DFT results

According to r2SCAN on r2SCAN+rVV10 geometries, an O atom (in C5H7CuO2; bonded to C, and to Al of the surface) of the adsorbed product of the step Cu(acac)2 → Cu(acac)* + acac* on bare (111)-oriented aluminum surface (adsorbed at a surface density of 0.91 × 10¹⁴ per cm²) (remark: the product may have lower forms) has a ground-state q_Bader(O) of -1.39 e, a Bader charge on core-ionised O, counting the hole's positive charge of -0.85 e and an adsorbate's uptake of Bader electrons in response to core ionisation (overstates the charge transfer) of 0.74. At the DFT (PBEsol) level, Sb_3 on bare Ge(100)-p(2×2) featuring buckled surface dimers, no passivation (non-reacted adsorption configuration) (remark: the same calculation in r2SCAN+rVV10 missed its lab check) shows a relative energy of the upright or heaped isomer with respect to the flat-lying isomer of 0.57 eV. According to r2SCAN+rVV10, the band of the bend of CH bonded to two C and Hf (mixed with the C-C stretch of CH bonded to two C and Hf; antisymmetric deformation of CH3 bonded to N; the highest in wavenumber of 6 such; 2 modes per cell) at the reacting site after the step HfCp(NMe2)3 → Hf(C5H5)(NMe2)2* + NMe2* on bare Si(100), with buckled dimers (p(2×2)) (1.2 nm² cell) (remark: the product may have lower forms) has a mean harmonic wavenumber weighted by IR intensity of 1467 cm⁻¹ and a harmonic vibrational frequency upon H-to-D isotopic substitution of 1363 cm⁻¹. At the hybrid DFT (HSE06) level, interstitial Al in zinc-blende ZnS (space group F-43m) (remark: this charge state isn't settled) shows a nearest-neighbour distance d_NN of Al (neighbour: S), charge -1 of 2.25 Å.